Crystal, Symmetry, Case, Theory, Remark, Result
Lu2Sc6SbAs7, "Imm2, no. 44", -2% uniaxial strain along [010], PBEsol, -, "energy relative to the unstrained cell 5.513 meV/atom; uniaxial stress, positive in tension -4.405 GPa"
Cu2CdSiS2Se2, "C2, no. 5", +0.75% shear strain between [100] and [010], PET-OMat-S (machine-learned potential), -, energy relative to the unstrained cell 0.130 meV/atom; shear stress 0.276 GPa
Fe3Pd5, "P4/mmm, no. 123", -0.8% uniaxial strain along [100], PET-OMat-S (machine-learned potential), -, "energy relative to the unstrained cell 1.899 meV/atom; uniaxial stress, positive in tension -2.960 GPa"
GaAl3AsSb3, "P3m1, no. 156", "+2% biaxial strain in the (10-10) plane, other dimensions held", r2SCAN, -, "energy relative to the unstrained cell 9.458 meV/atom; mean in-plane stress, positive in tension 2.613 GPa"
K5AgO2Se, "P4/mmm, no. 123", +1% uniaxial strain along [001], PBEsol, -, "energy relative to the unstrained cell 0.429 meV/atom; uniaxial stress, positive in tension 0.509 GPa"
Sn3Si3N8, C2, +1.5% uniaxial strain along [001], r2SCAN, -, "energy relative to the unstrained cell 1.276 meV/atom; uniaxial stress, positive in tension 2.386 GPa"
SrB6, Pm-3m, -0.75% uniaxial strain along [110], r2SCAN, -, "energy relative to the unstrained cell 0.454 meV/atom; uniaxial stress, positive in tension -1.779 GPa"
Sn6Ge5Si, "P3m1, no. 156", "-2.4% biaxial strain in the (0001) plane, other dimensions held", SevenNet-l3i5 (machine-learned potential), -, "energy relative to the unstrained cell 11.29 meV/atom; mean in-plane stress, positive in tension -2.699 GPa"
NaHgSe, "C2/m, no. 12", +1% uniaxial strain along [001], MACE-MPA-0 (machine-learned potential), -, "energy relative to the unstrained cell 0.012 meV/atom; uniaxial stress, positive in tension -0.024 GPa"
delafossite InAgO2, R-3m, +1.12% shear strain between [1-100] and [11-20], r2SCAN, -, energy relative to the unstrained cell 0.339 meV/atom; shear stress 0.588 GPa
WO3, P4/nmm, +6.75% shear strain between [100] and [001], vdW-DF3-opt2, -, energy relative to the unstrained cell 11.56 meV/atom; shear stress 3.892 GPa
MgZn4Se4Te, Imm2, -3.6% biaxial strain in the (001) plane, PET-MAD-S 1.6+D3(BJ) (machine-learned potential), -, "energy relative to the unstrained cell 14.87 meV/atom; mean in-plane stress, positive in tension -2.882 GPa"
K2Li2SrP2, "R-3m, no. 166", -3% biaxial strain in the (0001) plane, r2SCAN, -, "energy relative to the unstrained cell 7.581 meV/atom; mean in-plane stress, positive in tension -1.432 GPa"
Y2ScAlO6, "R-3, no. 148", -1.6% uniaxial strain along [0001], PBEsol, -, "energy relative to the unstrained cell 2.299 meV/atom; uniaxial stress, positive in tension -3.839 GPa"
tetragonal STO, "I4/mcm, no. 140", -1% biaxial strain in the (001) plane, PBEsol, -, "energy relative to the unstrained cell 2.655 meV/atom; mean in-plane stress, positive in tension -3.377 GPa"
C8H7SbTe2, "P21, no. 4", -0.5% biaxial strain in the (001) plane, rVV10, doubtful: the cell isn't fully relaxed, "energy relative to the unstrained cell 0.134 meV/atom; mean in-plane stress, positive in tension -0.161 GPa"
LaYbH2O4, Pm, -0.8% biaxial strain in the (100) plane, r2SCAN+rVV10, 4f levels left out, "energy relative to the unstrained cell 0.973 meV/atom; mean in-plane stress, positive in tension -1.506 GPa"
SrAgAl3Ga3, "P4mm, no. 99", -1% biaxial strain in the (100) plane, HSE06, -, "energy relative to the unstrained cell 1.475 meV/atom; mean in-plane stress, positive in tension -1.142 GPa"
Ca3SiO, "Imma, no. 74", +2% uniaxial strain along [100], r2SCAN, -, "energy relative to the unstrained cell 3.050 meV/atom; uniaxial stress, positive in tension 2.433 GPa"
BaCaCdSb2, Cmc21, +3% uniaxial strain along [100], r2SCAN, -, "energy relative to the unstrained cell 5.910 meV/atom; uniaxial stress, positive in tension 1.889 GPa"
KHg4Bi3, "P4/mmm, no. 123", -1.5% biaxial strain in the (001) plane, PET-OMat-S (machine-learned potential), -, "energy relative to the unstrained cell 1.445 meV/atom; mean in-plane stress, positive in tension -0.410 GPa"
SrPtF6, Fm-3m, +1.5% biaxial strain in the (001) plane, SevenNet-0 (machine-learned potential), -, "energy relative to the unstrained cell 3.963 meV/atom; mean in-plane stress, positive in tension 1.903 GPa"
Mg4Zn3O7, "R3m, no. 160", -4.5% biaxial strain in the (11-20) plane, CHGNet 0.3.0 (machine-learned potential), -, "energy relative to the unstrained cell 36.23 meV/atom; mean in-plane stress, positive in tension -13.77 GPa"
hexagonal lanthana, -, +4.5% shear strain between [1-100] and [0001], r2SCAN+SOC, -, energy relative to the unstrained cell 6.768 meV/atom; shear stress 2.943 GPa